{"formula": "ordered Mg0.75Hg0.25", "sg": "Pm-3m", "xc": "PBE", "Poisson's ratio (Hill average)": 0.311, "longitudinal speed of sound in a polycrystal [km/s]": 3.928, "transverse speed of sound in a polycrystal [km/s]": 2.057, "elastic Debye temperature [K]": 248.5}